Calculated properties

With r2SCAN+SOC, we obtain for a neutral nitrogen interstitial in Mo2WTi3B4 (space group Amm2) (30-atom cell, from the pure elements) (remark: doubtful: it includes the strain energy of another functional's geometry) a defect formation enthalpy ΔH_f of -0.23 eV.
With DFT (r2SCAN), we obtain for BiPd12Y2Sb (space group I4/mmm) an E_f of -0.58 eV per atom.
With SevenNet-l3i5 (machine-learned potential), we obtain for RuCo2Cu (space group R3m) a B_0 of 194 GPa.
With DFT-PBEsol, we obtain for La2Ni3RhGe4 (space group C222) a D(E) averaged from about 0.4 eV below to about 0.4 eV above E_F of 0.619 states/eV per atom.
With r2SCAN+D3(BJ), we obtain for a neutral Ga vacancy (next to 3 As and 1 P) in In2GaPAs2 (space group P3m1) (48-atom cell, from the pure elements) a defect formation enthalpy ΔH_f of 3.84 eV.
With DFT (r2SCAN), we obtain for a neutral vacancy on the boron sublattice in Al3BP2As2 (space group R3m) (32-atom cell) a calculated energy gap between occupied and unoccupied states of 0.000 eV.
Calculations on NiNbTa (space group Fmmm) with DFT-PBEsol yield a D(E) averaged from about 0.4 eV below to about 0.4 eV above E_F of 0.983 states/eV per atom.
Calculations on a sheet of MnTe2S6 (space group C2/m) (1 layer) with rVV10 (remark: doubtful: the gap is so narrow that the bands may be inverted) yield a direction-averaged hole mass m_h (harmonic mean) of 0.747 mₑ.
Calculations on molybdenum replacing tantalum in WTaSi (space group Pnma) (1 in 8) with r2SCAN+SOC yield a D(E) averaged from about 0.4 eV below to about 0.4 eV above E_F of 0.559 states/eV per atom.
Calculations on an Al3Ga2PAs4(100) slab (space group Imm2) (8.0 Å film) with PET-MAD-S 1.6 (machine-learned potential) yield a surface energy γ of 0.80 J/m².
Calculations on Mg3Zn18S9P2Te10 (space group P1) (middle pair) with r2SCAN+D3(BJ)+SOC yield a calculated largest spacing between adjacent energy levels near the Fermi level of 1.451 eV and a calculated energy gap between occupied and unoccupied states of 0.000 eV.
Calculations on the (010) surface of Ag7Zn2Ga2 (space group Imm2) (17.6 Å film) with vdW-DF2 yield a workfunction of 4.59 eV.